The etch step (*O)3Si(OSi(CH3)3) + HF(g) + HF(g) → (*O)2SiF(OSi(CH3)3) + *OH + HF(g) (HF breaking the Si-O back bond, with a second HF as the proton's relay) on a-SiO2 with 2.1 OSiMe3/nm² and 2.1 OH/nm² (Si center with Si-O distances of 1.60, 1.60, 1.66 and 1.66 Å before reaction, 1.66 Å bond cleaved, 1.45 nm² simulation cell) was studied in HSE06-D3(BJ)//r2SCAN+rVV10 (remark: one patch of a glass that a learned potential made; one site of one small amorphous model; the reference surface relaxed to a lower form), where its lowest unoccupied level of the slab (after the step, with any gaseous product gone, relative to vacuum) equals -0.86 eV.